Within transition-state theory on optB88-vdW//r²SCAN+rVV10, trihydrido(trimethylamine)aluminium adsorbed on a full inhibitor layer of butanethiol (bound by BuSH → C4H9S* + ½ H2; 5.7 per nm²) on bare Ru(0001) (1.57 nm² cell) (remark: not checked against measurements; with estimated vibrations) is found to have a 150 °C rate constant for desorption as the intact molecule, as log10(k/s⁻¹) of 12.6. The reaction [C4H9S]* + SiH3(NSi2H6) → NSi2H6* + [C4H9S]SiH3 at a full inhibitor layer of butanethiol (bound by BuSH → C4H9S* + ½ H2; 5.6 per nm²), less one molecule per cell, on clean TiN (100) facet (cell footprint 1.78 nm²) was studied in optB88-vdW//r²SCAN+rVV10 (remark: not checked against measurements; its electronic state is in doubt; other bonds change too; the reference layer relaxed to a lower form), where its reaction energy with the products still adsorbed, referenced to the separated reactants equals 0.32 eV. Within rev-vdW-DF2//r²SCAN+rVV10, the reaction O-H* + Ru(EtCp)2 → O-Ru(EtCp)* + EtCpH (Ru(EtCp)2 = bis(ethylcyclopentadienyl)ruthenium) on Si0.5Ge0.5(100), with OH on each dimer's Si and H on its Ge, on alternate sides of the row (1.22 nm² cell) (remark: not checked against measurements; one random arrangement of the alloy) is found to have a reaction energy with the products still adsorbed, referenced to the separated reactants of 0.33 eV, a reaction energy between isolated reactants and isolated products of 1.96 eV, a ΔEr for non-interacting reactants going to non-interacting products, with the surface annealed of 1.35 eV and an E_des of the gaseous product of 1.63 eV. Within ωB97M-V//r²SCAN+rVV10, Mo(CO)6 adsorbed on low-cristobalite SiO2(101) carrying 4.9 Si-H moieties per nm² (cell footprint 1.63 nm²) (remark: not checked against measurements) is found to have an energy of molecular adsorption, with negative values meaning bound of -0.44 eV. Within transition-state theory on HSE06-D3(BJ)//r²SCAN+rVV10, WCl5 adsorbed on a full inhibitor layer of bis(dimethylamino)dimethylsilane (bound by SiMe2(NMe2)2 + H* → SiC4H12N* + C2H7N; 1.8 per nm²) on amorphous Al2O3 with 7.2 OH per nm² (1.11 nm² cell, gas at 10 Pa) (remark: not checked against measurements; it binds more strongly between the inhibitors; one patch of a glass that a learned potential made; rates may be too high at low temperature; the slab has a lower form; with estimated vibrations) is found to have a log10 θeq of the intact molecule at 400 °C, neglecting reactions of -6.8. Within RPBE//r²SCAN+rVV10, the reaction MoCl5 → MoCl4* + Cl* on Co(0001) slab carrying a complete H adlayer in the fcc hollows (cell footprint 0.84 nm²) (remark: r2SCAN+rVV10 missed its lab check on barriers; a structure isn't fully relaxed; the adsorbed molecule has a nearly broken bond; the saddle may be that of another motion) is found to have a ΔE‡ (from the adsorbed state) of 0.24 eV. Within r²SCAN+rVV10, the reaction C4H7O2* + H2O → nPrCOOH + OH* at a full inhibitor layer of butanoic acid (bound by nPrCOOH + OH* → C4H7O2* + H2O; 5.0 per nm²) on amorphous HfO2 with 6.7×10¹⁴ OH/cm² (cell footprint 1.19 nm²) (remark: this method missed its lab check on layers' densities and losses; one patch of a glass that a learned potential made) is found to have a reaction energy between isolated reactants and isolated products of 1.23 eV. Within transition-state theory on optB88-vdW//r²SCAN+rVV10, tricarbonyl(trimethylenemethane)ruthenium adsorbed on a full inhibitor layer of phenol (bound by phenol → C6H5O* + H*; 1.7 per nm²) on a-Si3N4 with an areal density of 4.3 per nm² for NH2 and 4.3 per nm² for NH (cell footprint 1.16 nm²) (remark: not checked against measurements; one patch of a glass that a learned potential made; the slab has a lower form; with estimated vibrations) is found to have a molecular desorption activation energy from the local Arrhenius slope at 250 °C of 0.84 eV, a 150 °C rate constant for desorption as the intact molecule, as log10(k/s⁻¹) of 7.6, a 250 °C rate constant for desorption as the intact molecule, as log10(k/s⁻¹) of 9.5 and a 350 °C rate constant for desorption as the intact molecule, as log10(k/s⁻¹) of 10.8. Within transition-state theory on optB88-vdW//r²SCAN+rVV10, HfCl4 adsorbed on a full inhibitor layer of octylphosphonic acid (bound by OctPO3H2 → PC8H18O3* + ½ H2; 5.4 per nm²) on bare W(110) slab (supercell area 1.48 nm², p_gas = 10 Pa) (remark: not checked against measurements; with estimated vibrations) is found to have a log10 θeq of the intact molecule at 250 °C, neglecting reactions of -7.2. H2 adsorbed on amorphous WO3 with 4.1 OH per nm² (a model of tungsten's native oxide), carrying the product of O-H* + Ru(dmpd)2 → O-Ru(dmpd)* + Hdmpd (cell footprint 1.46 nm²) was studied in rev-vdW-DF2//r²SCAN+rVV10 (remark: not checked against measurements; one patch of a glass that a learned potential made; the precursor's own reaction is doubtful), where its energy of molecular adsorption, with negative values meaning bound equals -0.45 eV. The reaction Si-H* + Hf(MeCp)2Me(OMe) → Si-Hf(MeCp)2(OMe)* + CH4 (Hf(MeCp)2Me(OMe) = methoxo(methyl)bis(methylcyclopentadienyl)hafnium) on hydrogen-terminated silicon (110) surface with one H atom on each topmost Si (supercell area 1.25 nm², p_gas = 10 Pa) was studied in transition-state theory on rev-vdW-DF2//r²SCAN+rVV10 (remark: not checked against measurements), where its Arrhenius activation energy for product desorption into the gas phase at 250 °C equals 0.06 eV and its lg(k_des/s⁻¹) for gaseous product desorption, T = 250 °C equals 12.6. The reaction CoCp(CO)2 → C7H4CoO2* + H* (by C-H scission; CoCp(CO)2 = dicarbonyl(cyclopentadienyl)cobalt) on bare Mo(110) (1.12 nm² cell) was studied in RPBE//r²SCAN+rVV10 (remark: r2SCAN+rVV10 missed its lab check on barriers; a structure isn't fully relaxed; the adsorbed molecule has a nearly broken bond), where its ΔE‡ (from the adsorbed state) equals 0.61 eV. Within r²SCAN+rVV10, the reaction HfCl4 → HfCl3* + Cl* at a full inhibitor layer of butanethiol (bound by BuSH → C4H9S* + ½ H2; 6.5 per nm²), less one molecule per cell, on bare NiAl(110) (0.92 nm² cell) (remark: the reference layer relaxed to a lower form) is found to have a d(Hf–Cl) of the reacting pair at the TS of 3.43 Å, a d(Hf–Al) of the reacting pair at the TS of 3.30 Å and a d(Cl–Al) of the reacting pair at the TS of 2.19 Å. The reaction [C4H9S]* + AlH3(NMe3) → [C4H9S]AlH3* + NMe3 (AlH3(NMe3) = trihydrido(trimethylamine)aluminium) at a full inhibitor layer of butanethiol (bound by BuSH → C4H9S* + ½ H2; 6.1 per nm²) on bare Cu(111) slab (supercell area 1.48 nm², p_gas = 10 Pa) was studied in transition-state theory on optB88-vdW//r²SCAN+rVV10 (remark: not checked against measurements; a higher saddle may lie on the way; with estimated vibrations), where its log10(r_net / s⁻¹) per site at 150 °C, competing reactions neglected equals -25.8, its log10(r_net / s⁻¹) per site at 250 °C, competing reactions neglected equals -20.9 and its log10(r_net / s⁻¹) per site at 350 °C, competing reactions neglected equals -17.5. Within transition-state theory on HSE06-D3(BJ)//r²SCAN+rVV10, the reaction O-[C6H11]* + Hf(NMe2)4 → O-Hf(NMe2)3* + [C6H11]NMe2* (Hf(NMe2)4 = tetrakis(dimethylamido)hafnium) at a full inhibitor layer of 3-hexyne (bound by hexyne + H* → C6H11*; 2.8 per nm²), less one molecule per cell, on wurtzite CoO(0001) with 5.7 bridging OH per nm² (a model of native cobalt oxide) (supercell area 1.40 nm², p_gas = 10 Pa) (remark: not checked against measurements; an unconfirmed saddle; the product can fall back, so it assumes a further step that takes 1 s; with estimated vibrations) is found to have a log10(r_net / s⁻¹) per site at 150 °C, competing reactions neglected of -17.7, a log10(r_net / s⁻¹) per site at 250 °C, competing reactions neglected of -16.2 and a log10(r_net / s⁻¹) per site at 350 °C, competing reactions neglected of -16.8. Within transition-state theory on ωB97M-V//r²SCAN+rVV10, HfCl4 adsorbed on a full inhibitor layer of butanethiol (bound by BuSH + OH* → C4H9S* + H2O; 5.5 per nm²), less one molecule per cell, on (0001)-oriented wurtzite ZnO with a hydroxyl-terminated surface carrying 5.6 bridged OH groups/nm² (cell footprint 1.44 nm²) (remark: not checked against measurements; the polar slab has an unscreened field; with estimated vibrations) is found to have a molecular desorption activation energy from the local Arrhenius slope at 250 °C of 1.01 eV, a 150 °C rate constant for desorption as the intact molecule, as log10(k/s⁻¹) of 5.9, a 250 °C rate constant for desorption as the intact molecule, as log10(k/s⁻¹) of 8.2 and a 350 °C rate constant for desorption as the intact molecule, as log10(k/s⁻¹) of 9.8.